Calculated properties

At the G0W0@ωB97X-D3(BJ)//ωB97X-D3(BJ) level, gaseous MoCl2(PMe3) (name: dichloro(trimethylphosphine)molybdenum) (remark: not checked against measurements) shows a negative of the energy of occupied level 7 relative to vacuum, counted from the highest, degenerate levels grouped of 10.8 eV, a negative of the energy of occupied level 8 relative to vacuum, counted from the highest, degenerate levels grouped of 10.8 eV, a negative of the energy of occupied level 9 relative to vacuum, counted from the highest, degenerate levels grouped of 11.2 eV, a negative of the energy of occupied level 10 relative to vacuum, counted from the highest, degenerate levels grouped of 11.4 eV, a negative of the energy of occupied level 11 relative to vacuum, counted from the highest, degenerate levels grouped of 12.0 eV and a negative of the energy of occupied level 12 relative to vacuum, counted from the highest, degenerate levels grouped of 12.4 eV. According to G0W0@ωB97X-D3(BJ)//ωB97X-D3(BJ), gaseous Zr(SiH3)(OMe)3 (name: trimethoxo(silyl)zirconium) (remark: not checked against measurements) has a negative of the energy of occupied level 7 relative to vacuum, counted from the highest, degenerate levels grouped of 15.5 eV, a negative of the energy of occupied level 8 relative to vacuum, counted from the highest, degenerate levels grouped of 15.7 eV, a negative of the energy of occupied level 9 relative to vacuum, counted from the highest, degenerate levels grouped of 15.7 eV, a negative of the energy of occupied level 10 relative to vacuum, counted from the highest, degenerate levels grouped of 16.6 eV, a negative of the energy of occupied level 11 relative to vacuum, counted from the highest, degenerate levels grouped of 22.0 eV and a negative of the energy of occupied level 12 relative to vacuum, counted from the highest, degenerate levels grouped of 30.1 eV. At the G0W0@ωB97X-D3(BJ)//ωB97X-D3(BJ) level, gaseous WOCl2 (name: dichlorooxotungsten) (remark: not checked against measurements; a ground state's spin is unsure) shows a negative of the energy of occupied level 7 relative to vacuum, counted from the highest, degenerate levels grouped of 12.9 eV, a negative of the energy of occupied level 8 relative to vacuum, counted from the highest, degenerate levels grouped of 13.3 eV, a negative of the energy of occupied level 9 relative to vacuum, counted from the highest, degenerate levels grouped of 14.0 eV, a negative of the energy of occupied level 10 relative to vacuum, counted from the highest, degenerate levels grouped of 14.3 eV, a negative of the energy of occupied level 11 relative to vacuum, counted from the highest, degenerate levels grouped of 14.6 eV and a negative of the energy of occupied level 12 relative to vacuum, counted from the highest, degenerate levels grouped of 14.7 eV. According to G0W0@ωB97X-D3(BJ)//ωB97X-D3(BJ), gaseous SiCl3(OAc) (name: (acetato)trichlorosilane) has a negative of the energy of occupied level 7 relative to vacuum, counted from the highest, degenerate levels grouped of 13.1 eV, a negative of the energy of occupied level 8 relative to vacuum, counted from the highest, degenerate levels grouped of 14.1 eV, a negative of the energy of occupied level 9 relative to vacuum, counted from the highest, degenerate levels grouped of 14.4 eV, a negative of the energy of occupied level 10 relative to vacuum, counted from the highest, degenerate levels grouped of 14.9 eV, a negative of the energy of occupied level 11 relative to vacuum, counted from the highest, degenerate levels grouped of 15.2 eV and a negative of the energy of occupied level 12 relative to vacuum, counted from the highest, degenerate levels grouped of 15.3 eV. According to G0W0@ωB97X-D3(BJ)//ωB97X-D3(BJ), gaseous WCpH (name: (cyclopentadienyl)hydridotungsten) (remark: not checked against measurements) has a negative of the energy of occupied level 7 relative to vacuum, counted from the highest, degenerate levels grouped of 10.5 eV, a negative of the energy of occupied level 8 relative to vacuum, counted from the highest, degenerate levels grouped of 13.4 eV, a negative of the energy of occupied level 9 relative to vacuum, counted from the highest, degenerate levels grouped of 13.6 eV, a negative of the energy of occupied level 10 relative to vacuum, counted from the highest, degenerate levels grouped of 13.9 eV, a negative of the energy of occupied level 11 relative to vacuum, counted from the highest, degenerate levels grouped of 14.3 eV and a negative of the energy of occupied level 12 relative to vacuum, counted from the highest, degenerate levels grouped of 14.3 eV. According to G0W0@ωB97X-D3(BJ)//ωB97X-D3(BJ), gaseous Ru(O2CH) (name: (formato)ruthenium) (remark: not checked against measurements) has a negative of the energy of occupied level 7 relative to vacuum, counted from the highest, degenerate levels grouped of 11.1 eV, a negative of the energy of occupied level 8 relative to vacuum, counted from the highest, degenerate levels grouped of 11.6 eV, a negative of the energy of occupied level 9 relative to vacuum, counted from the highest, degenerate levels grouped of 14.6 eV, a negative of the energy of occupied level 10 relative to vacuum, counted from the highest, degenerate levels grouped of 15.4 eV, a negative of the energy of occupied level 11 relative to vacuum, counted from the highest, degenerate levels grouped of 16.2 eV and a negative of the energy of occupied level 12 relative to vacuum, counted from the highest, degenerate levels grouped of 19.4 eV. According to G0W0@ωB97X-D3(BJ)//ωB97X-D3(BJ), gaseous SnOI (name: iodooxotin) (remark: not checked against measurements) has a negative of the energy of occupied level 7 relative to vacuum, counted from the highest, degenerate levels grouped of 11.6 eV, a negative of the energy of occupied level 8 relative to vacuum, counted from the highest, degenerate levels grouped of 12.1 eV, a negative of the energy of occupied level 9 relative to vacuum, counted from the highest, degenerate levels grouped of 12.2 eV, a negative of the energy of occupied level 10 relative to vacuum, counted from the highest, degenerate levels grouped of 13.8 eV, a negative of the energy of occupied level 11 relative to vacuum, counted from the highest, degenerate levels grouped of 15.1 eV and a negative of the energy of occupied level 12 relative to vacuum, counted from the highest, degenerate levels grouped of 15.4 eV. At the G0W0@ωB97X-D3(BJ)//ωB97X-D3(BJ) level, gaseous C2F5COF (name: pentafluoropropionyl fluoride) shows a negative of the energy of occupied level 7 relative to vacuum, counted from the highest, degenerate levels grouped of 17.4 eV, a negative of the energy of occupied level 8 relative to vacuum, counted from the highest, degenerate levels grouped of 18.0 eV, a negative of the energy of occupied level 9 relative to vacuum, counted from the highest, degenerate levels grouped of 18.4 eV and a negative of the energy of occupied level 10 relative to vacuum, counted from the highest, degenerate levels grouped of 18.7 eV. At the G0W0@ωB97X-D3(BJ)//ωB97X-D3(BJ) level, gaseous Ru(dmae) (name: (2-dimethylaminoethoxo)ruthenium) (remark: not checked against measurements; a ground state's spin is unsure) shows a negative of the energy of occupied level 7 relative to vacuum, counted from the highest, degenerate levels grouped of 9.0 eV, a negative of the energy of occupied level 8 relative to vacuum, counted from the highest, degenerate levels grouped of 9.7 eV, a negative of the energy of occupied level 9 relative to vacuum, counted from the highest, degenerate levels grouped of 10.9 eV, a negative of the energy of occupied level 10 relative to vacuum, counted from the highest, degenerate levels grouped of 12.8 eV, a negative of the energy of occupied level 11 relative to vacuum, counted from the highest, degenerate levels grouped of 13.0 eV and a negative of the energy of occupied level 12 relative to vacuum, counted from the highest, degenerate levels grouped of 13.5 eV. According to G0W0@ωB97X-D3(BJ)//ωB97X-D3(BJ), gaseous AsMe2(NiPr2) (name: (diisopropylamino)dimethylarsine) has a negative of the energy of occupied level 7 relative to vacuum, counted from the highest, degenerate levels grouped of 13.6 eV, a negative of the energy of occupied level 8 relative to vacuum, counted from the highest, degenerate levels grouped of 14.0 eV, a negative of the energy of occupied level 9 relative to vacuum, counted from the highest, degenerate levels grouped of 14.4 eV, a negative of the energy of occupied level 10 relative to vacuum, counted from the highest, degenerate levels grouped of 14.8 eV, a negative of the energy of occupied level 11 relative to vacuum, counted from the highest, degenerate levels grouped of 15.5 eV and a negative of the energy of occupied level 12 relative to vacuum, counted from the highest, degenerate levels grouped of 16.2 eV. According to G0W0@ωB97X-D3(BJ)//ωB97X-D3(BJ), gaseous Zr(NH2)(NMe2) (name: amido(dimethylamido)zirconium) (remark: not checked against measurements; a ground state's spin is unsure; spin-contaminated) has a negative of the energy of occupied level 7 relative to vacuum, counted from the highest, degenerate levels grouped of 13.3 eV, a negative of the energy of occupied level 8 relative to vacuum, counted from the highest, degenerate levels grouped of 14.0 eV, a negative of the energy of occupied level 9 relative to vacuum, counted from the highest, degenerate levels grouped of 15.2 eV, a negative of the energy of occupied level 10 relative to vacuum, counted from the highest, degenerate levels grouped of 15.5 eV, a negative of the energy of occupied level 11 relative to vacuum, counted from the highest, degenerate levels grouped of 15.8 eV and a negative of the energy of occupied level 12 relative to vacuum, counted from the highest, degenerate levels grouped of 19.9 eV. According to G0W0@ωB97X-D3(BJ)//ωB97X-D3(BJ), gaseous La(iPr-fmd) (name: (N,N'-diisopropylformamidinato)lanthanum) (remark: not checked against measurements; a ground state's spin is unsure) has a negative of the energy of occupied level 7 relative to vacuum, counted from the highest, degenerate levels grouped of 12.5 eV, a negative of the energy of occupied level 8 relative to vacuum, counted from the highest, degenerate levels grouped of 12.9 eV, a negative of the energy of occupied level 9 relative to vacuum, counted from the highest, degenerate levels grouped of 13.3 eV, a negative of the energy of occupied level 10 relative to vacuum, counted from the highest, degenerate levels grouped of 13.7 eV, a negative of the energy of occupied level 11 relative to vacuum, counted from the highest, degenerate levels grouped of 13.7 eV and a negative of the energy of occupied level 12 relative to vacuum, counted from the highest, degenerate levels grouped of 14.6 eV. According to G0W0@ωB97X-D3(BJ)//ωB97X-D3(BJ), gaseous PH2(SiMe3) (name: (trimethylsilyl)phosphine) has a negative of the energy of occupied level 7 relative to vacuum, counted from the highest, degenerate levels grouped of 14.0 eV, a negative of the energy of occupied level 8 relative to vacuum, counted from the highest, degenerate levels grouped of 14.6 eV, a negative of the energy of occupied level 9 relative to vacuum, counted from the highest, degenerate levels grouped of 15.6 eV and a negative of the energy of occupied level 10 relative to vacuum, counted from the highest, degenerate levels grouped of 20.0 eV. According to G0W0@ωB97X-D3(BJ)//ωB97X-D3(BJ), gaseous MnOBr (name: bromooxomanganese) (remark: not checked against measurements; spin-contaminated) has a negative of the energy of occupied level 7 relative to vacuum, counted from the highest, degenerate levels grouped of 12.4 eV, a negative of the energy of occupied level 8 relative to vacuum, counted from the highest, degenerate levels grouped of 13.6 eV, a negative of the energy of occupied level 9 relative to vacuum, counted from the highest, degenerate levels grouped of 13.9 eV, a negative of the energy of occupied level 10 relative to vacuum, counted from the highest, degenerate levels grouped of 14.1 eV, a negative of the energy of occupied level 11 relative to vacuum, counted from the highest, degenerate levels grouped of 14.2 eV and a negative of the energy of occupied level 12 relative to vacuum, counted from the highest, degenerate levels grouped of 14.5 eV. According to G0W0@ωB97X-D3(BJ)//ωB97X-D3(BJ), gaseous Si(NMe2)3 (name: tris(dimethylamido)silicon) (remark: not checked against measurements) has a negative of the energy of occupied level 7 relative to vacuum, counted from the highest, degenerate levels grouped of 13.0 eV, a negative of the energy of occupied level 8 relative to vacuum, counted from the highest, degenerate levels grouped of 13.7 eV, a negative of the energy of occupied level 9 relative to vacuum, counted from the highest, degenerate levels grouped of 13.8 eV, a negative of the energy of occupied level 10 relative to vacuum, counted from the highest, degenerate levels grouped of 15.0 eV, a negative of the energy of occupied level 11 relative to vacuum, counted from the highest, degenerate levels grouped of 15.4 eV and a negative of the energy of occupied level 12 relative to vacuum, counted from the highest, degenerate levels grouped of 16.1 eV. At the G0W0@ωB97X-D3(BJ)//ωB97X-D3(BJ) level, gaseous TiCl3(OSiH3) (name: trichloro(siloxo)titanium) (remark: not checked against measurements) shows a negative of the energy of occupied level 7 relative to vacuum, counted from the highest, degenerate levels grouped of 14.6 eV, a negative of the energy of occupied level 8 relative to vacuum, counted from the highest, degenerate levels grouped of 15.6 eV, a negative of the energy of occupied level 9 relative to vacuum, counted from the highest, degenerate levels grouped of 19.0 eV, a negative of the energy of occupied level 10 relative to vacuum, counted from the highest, degenerate levels grouped of 24.7 eV and a negative of the energy of occupied level 11 relative to vacuum, counted from the highest, degenerate levels grouped of 30.5 eV. At the G0W0@ωB97X-D3(BJ)//ωB97X-D3(BJ) level, gaseous HfF2(NH2) (name: amidodifluorohafnium) (remark: not checked against measurements) shows a negative of the energy of occupied level 7 relative to vacuum, counted from the highest, degenerate levels grouped of 15.8 eV, a negative of the energy of occupied level 8 relative to vacuum, counted from the highest, degenerate levels grouped of 16.8 eV, a negative of the energy of occupied level 9 relative to vacuum, counted from the highest, degenerate levels grouped of 26.4 eV, a negative of the energy of occupied level 10 relative to vacuum, counted from the highest, degenerate levels grouped of 34.9 eV and a negative of the energy of occupied level 11 relative to vacuum, counted from the highest, degenerate levels grouped of 35.5 eV. At the G0W0@ωB97X-D3(BJ)//ωB97X-D3(BJ) level, gaseous Si(GeH3)Cl3 (name: trichloro(germyl)silane) shows a negative of the energy of occupied level 7 relative to vacuum, counted from the highest, degenerate levels grouped of 14.8 eV, a negative of the energy of occupied level 8 relative to vacuum, counted from the highest, degenerate levels grouped of 17.4 eV and a negative of the energy of occupied level 9 relative to vacuum, counted from the highest, degenerate levels grouped of 19.3 eV. According to G0W0@ωB97X-D3(BJ)//ωB97X-D3(BJ), gaseous Hf(vinyl)(NMe2)3 (name: tris(dimethylamido)(vinyl)hafnium) (remark: not checked against measurements) has a negative of the energy of occupied level 7 relative to vacuum, counted from the highest, degenerate levels grouped of 13.8 eV, a negative of the energy of occupied level 8 relative to vacuum, counted from the highest, degenerate levels grouped of 14.7 eV, a negative of the energy of occupied level 9 relative to vacuum, counted from the highest, degenerate levels grouped of 15.0 eV, a negative of the energy of occupied level 10 relative to vacuum, counted from the highest, degenerate levels grouped of 15.4 eV, a negative of the energy of occupied level 11 relative to vacuum, counted from the highest, degenerate levels grouped of 16.0 eV and a negative of the energy of occupied level 12 relative to vacuum, counted from the highest, degenerate levels grouped of 17.8 eV. At the G0W0@ωB97X-D3(BJ)//ωB97X-D3(BJ) level, gaseous Se(OH)(OEt) (name: ethoxo(hydroxo)selenium) shows a negative of the energy of occupied level 7 relative to vacuum, counted from the highest, degenerate levels grouped of 14.1 eV, a negative of the energy of occupied level 8 relative to vacuum, counted from the highest, degenerate levels grouped of 14.7 eV, a negative of the energy of occupied level 9 relative to vacuum, counted from the highest, degenerate levels grouped of 15.8 eV, a negative of the energy of occupied level 10 relative to vacuum, counted from the highest, degenerate levels grouped of 16.5 eV and a negative of the energy of occupied level 11 relative to vacuum, counted from the highest, degenerate levels grouped of 17.3 eV. At the G0W0@ωB97X-D3(BJ)//ωB97X-D3(BJ) level, gaseous W(NH2) (name: amidotungsten) (remark: not checked against measurements; a ground state's spin is unsure) shows a negative of the energy of occupied level 7 relative to vacuum, counted from the highest, degenerate levels grouped of 17.2 eV and a negative of the energy of occupied level 8 relative to vacuum, counted from the highest, degenerate levels grouped of 26.7 eV. At the G0W0@ωB97X-D3(BJ)//ωB97X-D3(BJ) level, gaseous BCl2(SMe) (name: dichloro(methanethiolato)borane) shows a negative of the energy of occupied level 7 relative to vacuum, counted from the highest, degenerate levels grouped of 15.1 eV, a negative of the energy of occupied level 8 relative to vacuum, counted from the highest, degenerate levels grouped of 15.7 eV and a negative of the energy of occupied level 9 relative to vacuum, counted from the highest, degenerate levels grouped of 17.0 eV. At the G0W0@ωB97X-D3(BJ)//ωB97X-D3(BJ) level, gaseous SiF(NH3) (name: amminefluorosilicon) (remark: not checked against measurements) shows a negative of the energy of occupied level 7 relative to vacuum, counted from the highest, degenerate levels grouped of 15.2 eV, a negative of the energy of occupied level 8 relative to vacuum, counted from the highest, degenerate levels grouped of 17.3 eV, a negative of the energy of occupied level 9 relative to vacuum, counted from the highest, degenerate levels grouped of 18.8 eV, a negative of the energy of occupied level 10 relative to vacuum, counted from the highest, degenerate levels grouped of 29.9 eV and a negative of the energy of occupied level 11 relative to vacuum, counted from the highest, degenerate levels grouped of 35.7 eV. At the G0W0@ωB97X-D3(BJ)//ωB97X-D3(BJ) level, gaseous Ru(EtCp) (name: (ethylcyclopentadienyl)ruthenium) (remark: not checked against measurements) shows a negative of the energy of occupied level 7 relative to vacuum, counted from the highest, degenerate levels grouped of 9.2 eV, a negative of the energy of occupied level 8 relative to vacuum, counted from the highest, degenerate levels grouped of 9.6 eV, a negative of the energy of occupied level 9 relative to vacuum, counted from the highest, degenerate levels grouped of 12.0 eV, a negative of the energy of occupied level 10 relative to vacuum, counted from the highest, degenerate levels grouped of 12.1 eV, a negative of the energy of occupied level 11 relative to vacuum, counted from the highest, degenerate levels grouped of 12.2 eV and a negative of the energy of occupied level 12 relative to vacuum, counted from the highest, degenerate levels grouped of 13.1 eV.